DFT results

Q: What does r²SCAN+SOC give for the (100) surface plane of Hf5TiN5 [C2/m] (14.1 Å film) (remark: doubtful: it includes the strain energy of another functional's geometry)?
A: The surface energy γ is 2.99 J/m².

Q: What does DFT-r2SCAN give for the (100) surface plane of CoIn2 [Fddd] (6.4 Å film)?
A: The surface energy γ is 0.73 J/m².

Q: What does r²SCAN-L give for the (100) surface plane of PdF4 [Fdd2] (13.8 Å film) (remark: doubtful: it includes the strain energy of another functional's geometry)?
A: The surface energy γ is 0.98 J/m².

Task: estimate the DFT-PBEsol result for the (110) surface plane of ZrCd [P4/nmm] (6.5 Å film).
Answer: surface energy γ 1.52 J/m²

Q: What does DFT-r2SCAN give for the (11-20) surface plane of ZnWN2 [P6_3/mmc] (4.3 Å film)?
A: The surface energy γ is 2.63 J/m².

Task: estimate the DFT-r2SCAN result for the (110) surface plane of Li2CaGe [Fm-3m] (9.3 Å film).
Answer: surface energy γ 0.75 J/m²

Task: estimate the DFT-HSE06 result for the (101) surface plane of Ta2W3 [P4/mmm] (12.5 Å film) (remark: doubtful: it includes the strain energy of another functional's geometry).
Answer: surface energy γ 3.93 J/m²

Task: estimate the HISS result for the (110) surface plane of K3NbO2S2 [Fmm2] (10.3 Å film) (remark: doubtful: it includes the strain energy of another functional's geometry).
Answer: surface energy γ 0.29 J/m²

Q: What does DFT-HSE06 give for the (100) surface of Y2Zn2Al [P4/mbm] (6.9 Å film) (remark: doubtful: it includes the strain energy of another functional's geometry)?
A: The surface energy γ is 1.18 J/m².

Q: What does DFT-PBEsol give for the (101) surface plane of Hf4SiP [P4/mcc] (6.0 Å film)?
A: The surface energy γ is 2.28 J/m².

Task: estimate the r²SCAN+SOC result for the (010) surface plane of Si3CSn2 [Cm] (3.8 Å film).
Answer: surface energy γ 0.83 J/m²

Task: estimate the DFT (LDA) result for the (110) surface plane of Heusler ScPd2Ga (20.0 Å film) (remark: doubtful: it includes the strain energy of another functional's geometry).
Answer: surface energy γ 1.47 J/m²

Q: What does DFT-PBEsol give for the (101) surface plane of NbSiSb [P4/nmm] (9.9 Å film)?
A: The surface energy γ is 1.83 J/m².

Task: estimate the DFT-PBEsol result for the (11-20) surface of NiPt [P3m1] (4.0 Å film).
Answer: surface energy γ 2.41 J/m²

Q: What does DFT-HSE06 give for the (110) surface plane of W2PtPd3 [Pmm2] (6.8 Å film) (remark: doubtful: it includes the strain energy of another functional's geometry)?
A: The surface energy γ is 2.24 J/m².

Q: What does MACE-MPA-0 (machine-learned potential) give for the (100) surface plane of CaNiSiGe2 [I4mm] (4.2 Å film)?
A: The surface energy γ is 0.74 J/m².

Task: estimate the optB88-vdW result for the (110) surface plane of Sc4ZrRh5 [P4/mmm] (6.8 Å film) (remark: doubtful: it includes the strain energy of another functional's geometry).
Answer: surface energy γ 1.78 J/m²

Task: estimate the PET-OMat-S (machine-learned potential) result for the (100) surface of CrFe5Ni6 [C2/m] (18.2 Å film).
Answer: surface energy γ 2.15 J/m²

Task: estimate the DFT-r2SCAN result for the (11-20) surface plane of Sc2SbSe [R-3m] (9.9 Å film) (remark: doubtful: it includes the strain energy of another functional's geometry).
Answer: surface energy γ 0.92 J/m²

Q: What does DFT-r2SCAN give for the (110) surface plane of La2AuP2O [C2/m] (8.0 Å film)?
A: The surface energy γ is 1.15 J/m².

Task: estimate the DFT-HSE06 result for the (010) surface plane of CaCu2GaGe [Imm2] (12.2 Å film) (remark: doubtful: it includes the strain energy of another functional's geometry).
Answer: surface energy γ 1.11 J/m²

Task: estimate the DFT (LDA) result for the (110) surface plane of Mn2FeGa [Fm-3m] (8.2 Å film) (remark: doubtful: it includes the strain energy of another functional's geometry).
Answer: surface energy γ 2.38 J/m²

Task: estimate the PET-MAD-S 1.6 (machine-learned potential) result for the (001) surface plane of Y2GeAs [Cmcm] (7.9 Å film).
Answer: surface energy γ 1.21 J/m²

Q: What does r²SCAN+rVV10 give for the (010) surface of HgZn4SeTe4 [Cm] (6.4 Å film)?
A: The surface energy γ is 0.41 J/m².